{"formula": "YAlSi", "sg": "Cmcm", "xc": "r²SCAN", "shear modulus [GPa]": 69, "Young's modulus [GPa]": 166}
{"formula": "Li2ScHfN3", "sg": "P21/m", "xc": "r²SCAN", "shear modulus [GPa]": 133, "Young's modulus [GPa]": 312}
{"formula": "Mg₆Ga₂O₉", "sg": "P3̄1m", "xc": "HSE", "energy of formation [eV/atom]": -2.50}
{"formula": "(112)-oriented Mg₂ZnO₃ surface", "sg": "P4/mmm", "xc": "r²SCAN", "surface energy [J/m2]": 2.83}
{"formula": "KCu2ScAl2Si2O12", "sg": "P-1", "xc": "r2SCAN+U", "shear modulus [GPa]": 32, "Young's modulus [GPa]": 80}
{"formula": "Al₃₂AsP₃₁", "sg": "Pm", "xc": "r²SCAN", "density [g/cm³]": 2.38, "energy above competing phases [meV/atom]": 37, "cohesive energy [eV/atom]": 4.19}
{"formula": "FePd₅Pt₄Cu₂", "sg": "P4/mmm", "xc": "r²SCAN", "largest atomic moment [μB]": 3.55, "magnetisation [T]": 0.00, "size of the spin polarisation at Fermi level [%]": 0.00, "lead of parallel spins over the best other order [meV per magnetic atom]": -15}
{"formula": "TlAcW2O8", "sg": "I-4", "xc": "r²SCAN", "net moment [μB/atom]": 0.00}
{"formula": "InHf₂GeTe₂", "sg": "P6₃/mmc", "case": "face: (0 0 1)", "xc": "r2SCAN+rVV10", "share of the equilibrium shape on its main form of face [%]": 50, "flatness of the equilibrium shape": 2.19, "elongation of the equilibrium shape": 1, "formation energy of a 5 nm particle [eV per atom]": -0.557, "share of the equilibrium shape on {0001} [%]": 50}
{"formula": "Cs₂CoO₄", "sg": "Pnma", "xc": "r²SCAN", "volume [Å³/atom]": 20.9}
{"formula": "(011̄2)-oriented Sc₃Ti₄WN₈ surface", "sg": "R3̄m", "xc": "r²SCAN", "adsorption energy of CO by r2SCAN [eV]": -1.86}
{"formula": "Ag₂WS₄", "sg": "I4̄2m", "xc": "r²SCAN", "volume [Å³/atom]": 25.5}
{"formula": "K3Mo4Tc2Sb3Se3", "sg": "Amm2", "xc": "r2SCAN+rVV10", "density [g/cm³]": 5.03, "energy above competing phases [meV/atom]": 74, "cohesive energy [eV/atom]": 4.27}
{"formula": "Na₂NbSbO₆", "sg": "R3", "case": "element: Na", "xc": "r²SCAN", "binding energy of the loosest Na atom [eV]": 5.61, "voltage for the loosest Na atom [V]": 5.61, "volume that the loosest Na atom takes up [Å³]": -7.6, "change of the cell's net moment with one Na atom removed [μB]": 1, "voltage at which the first Na leaves [V]": 5.61}
{"formula": "(103)-oriented MnAlSi surface", "sg": "I4mm", "case": "no spin", "xc": "r²SCAN", "remark": "may be polar", "surface energy [J/m2]": 2.44}
{"formula": "BaIr2Si2", "sg": "I4/mmm", "case": "(001) surface", "xc": "r²SCAN", "surface energy [J/m2]": 0.86}
{"formula": "La₅Mo₂O₁₂", "sg": "C2", "xc": "r2SCAN+U", "energy of a vacancy of O in a face [eV]": 4.12}
{"formula": "Pb2ZrTiO8", "sg": "P2/c", "xc": "r²SCAN", "electronic permittivity by r2SCAN": 5.98}
{"formula": "CoRhGa₂", "sg": "Fm3̄m", "case": "no spin", "xc": "r²SCAN", "volume [Å³/atom]": 12.6}
{"formula": "RbAlTh₂Ti₂O₁₀", "sg": "P2₁/c", "xc": "r²SCAN", "volume [Å³/atom]": 13.4}
{"formula": "Mn7Ni2Al7", "sg": "Pmmm", "case": "(122) surface", "xc": "RPBE", "adsorption energy of H by RPBE [eV]": -0.67, "adsorption energy of N by RPBE [eV]": -0.89, "adsorption energy of H less that of N by RPBE [eV]": 0.22}
{"formula": "ordered LiGa₀.₅Al₀.₅O₂", "sg": "R3̄m", "xc": "r²SCAN", "mean electron mass [m_e]": 0.56}
{"formula": "(202̄1)-oriented Cu₁₁As surface", "sg": "P3̄m1", "xc": "r²SCAN", "surface energy [J/m2]": 1.29}
{"formula": "(010)-oriented LaCu₃ surface", "sg": "Cmcm", "xc": "r²SCAN", "work function [eV]": 3.26}
{"formula": "(0001)-oriented LiSn₂Te₃ surface", "sg": "P3̄m1", "xc": "r2SCAN+rVV10", "surface energy [J/m2]": 0.39}
{"formula": "(100)-oriented LiTi₂O₄ spinel surface", "xc": "r²SCAN", "work function [eV]": 2.58}
{"formula": "BaZrSn", "sg": "P4/nmm", "xc": "r2SCAN+rVV10, with faces that a learned potential relaxed and DFT didn't", "formation energy of a 5 nm particle, from slabs that a learned potential relaxed and DFT didn't [eV per atom]": -0.356}
{"formula": "SrCd2As2", "sg": "P63/mmc", "xc": "r2SCAN+rVV10", "volume [Å³/atom]": 25.7}
{"formula": "CsCdZn3Ga3Al2Te3Se9", "sg": "P1", "xc": "HSE", "calculated least direct gap [eV]": 2.58, "calculated band gap with spin-orbit coupling [eV]": 2.44}
{"formula": "(101)-oriented KSrCaNF₂ surface", "sg": "P2₁/m", "xc": "r²SCAN", "surface energy [J/m2]": 0.45}
{"formula": "NbP", "sg": "P6₃/mmc", "xc": "r²SCAN", "net moment [μB/atom]": 0.00}
{"formula": "CsNb₅W₄Si₁₈N₃₆", "sg": "Amm2", "xc": "r²SCAN", "shear modulus [GPa]": 42, "Young's modulus [GPa]": 107}